Computed values

Sc2ZnHfO6 [R3] by LDA+U -> GH 71.24 GPa, VRH Young's modulus 190.1 GPa, elastic stiffness coefficient c11 324.1 GPa, elastic stiffness coefficient c12 175.4 GPa, elastic stiffness coefficient c13 123.8 GPa
YInCO [R-3m] by MACE-MPA-0 (machine-learned potential) -> volume 16.3 Å³ per atom